A substitutional Sn impurity at the Ge site (Sn_Ge) in wurtz-stannite Ag2CdGeS4 (1 of 4 replaced) was studied in hybrid DFT (HSE06), where its lattice constant a equals 7.896 Å, its lattice constant b equals 7.166 Å, its lattice constant c equals 6.692 Å, its mean distance from the doped site to its 4 nearest neighbours equals 2.400 Å and its change in volume per atom equals 1.654 %. Within DFT (r2SCAN), Ga5AlP2As4 (No. 156) is found to have a lattice constant a of 3.945 Å and a lattice constant c of 19.53 Å. Within DFT (r2SCAN), a substitutional Pb impurity at the Ag site (Pb_Ag) (next to 8 Ag, 3 Mg and 1 Y) in MgYAg6 (No. 12) (4.17% Pb-doped) is found to have a lattice constant a of 9.388 Å, a lattice constant b of 4.356 Å, a lattice constant c of 8.367 Å, a mean distance from the doped site to its 12 nearest neighbours of 3.070 Å and a change in volume per atom of 1.800 %. Pd substituting for Rh (site 1 of 2) in RuRh4Pt7 (P-3m1) (25% Pd) was studied in DFT (r2SCAN), where its lattice constant a equals 2.750 Å, its lattice constant c equals 26.96 Å, its mean distance from the doped site to its 12 nearest neighbours equals 2.772 Å and its change in volume per atom equals 0.602 %.